Computed values

GaIn3Se4 (#6) by SevenNet-0+D3(BJ) (machine-learned potential) → bulk modulus K 32 GPa